Simulation summary

A neutral zinc vacancy (next to 12 Zn) in Zn7Al in Fm-3m (32 atoms/cell) was studied in LDA (VWN), where its density of states N(E) averaged over approximately EF ± 0.4 eV equals 0.310 states/eV per atom.
Within HSE06 hybrid DFT, SnGe2Si3C2 in Pm is found to have a density of states N(E) averaged over approximately EF ± 0.4 eV of 0.147 states/eV per atom.
Within r2SCAN meta-GGA, Sn4C2AsSe in Amm2 is found to have a density of states N(E) averaged over approximately EF ± 0.4 eV of 0.239 states/eV per atom.
Within DFT-LDA, Sc3Hf2ZrN6 in C2/m is found to have a density of states N(E) averaged over approximately EF ± 0.4 eV of 0.229 states/eV per atom.
Within r²SCAN+SOC, a magnesium-on-bismuth substitution in anti-ThCr2Si2-type La2BiO2 (Mg doping level: 11.1%) (remark: doubtful: the k-mesh, or the interpolation on it, may be too coarse) is found to have a density of states N(E) averaged over approximately EF ± 0.4 eV of 0.197 states/eV per atom.
Within rVV10, a tin-on-sulfur substitution in 1T-titanium disulphide (1-in-18 replacement) is found to have a density of states N(E) averaged over approximately EF ± 0.4 eV of 0.557 states/eV per atom.
Sc3PtGa2Al3 in P-62m was studied in rMS-RPBEl, where its density of states N(E) averaged over approximately EF ± 0.4 eV equals 0.275 states/eV per atom.
Within DFT-LDA, WSi in P4/nmm is found to have a density of states N(E) averaged over approximately EF ± 0.4 eV of 0.288 states/eV per atom.
Within DFT (PBEsol), a neutral gallium-on-palladium antisite in BaPdGa6 in P4/mmm (32 atoms/cell) is found to have a density of states N(E) averaged over approximately EF ± 0.4 eV of 0.280 states/eV per atom.
Within r2SCAN meta-GGA, IrSn4 in P4/nbm is found to have a density of states N(E) averaged over approximately EF ± 0.4 eV of 0.321 states/eV per atom.
A neutral gallium self-interstitial in La3CoGa3Ge2 in P31m (27 atoms/cell) was studied in DFT (PBEsol), where its density of states N(E) averaged over approximately EF ± 0.4 eV equals 0.534 states/eV per atom, its total spin magnetic moment of the cell equals 0.000 Bohr magnetons and its maximum spin magnetic moment on a single atom equals 0.000 Bohr magnetons.
Within DFT (PBEsol), a copper-on-nickel substitution (site 3 of 3) in CoPdNi6 in Cmmm (1-in-24 replacement) is found to have a density of states N(E) averaged over approximately EF ± 0.4 eV of 1.375 states/eV per atom, a spin polarisation in the vicinity of the Fermi level of -64.28 %, a total spin magnetic moment of the cell of 22.67 Bohr magnetons and a maximum spin magnetic moment on a single atom of 1.817 Bohr magnetons.
Ta2NbSi3C6 in P3m1 was studied in DFT (PBEsol), where its density of states N(E) averaged over approximately EF ± 0.4 eV equals 0.217 states/eV per atom.
NpOBr in P4/nmm was studied in rev-vdW-DF2 (remark: doubtful), where its density of states N(E) averaged over approximately EF ± 0.4 eV equals 1.736 states/eV per atom and its spin polarisation in the vicinity of the Fermi level equals 99.74 %.
Within MS-B86bl, D022 NbAl3 in I4/mmm is found to have a density of states N(E) averaged over approximately EF ± 0.4 eV of 0.169 states/eV per atom.
Ru substituting for Ir in BaIrRhCu in R3m (1 in 8) was studied in r2SCAN meta-GGA, where its density of states N(E) averaged over approximately EF ± 0.4 eV equals 0.557 states/eV per atom, its spin polarisation in the vicinity of the Fermi level equals -32.76 % and its maximum spin magnetic moment on a single atom equals 1.288 Bohr magnetons.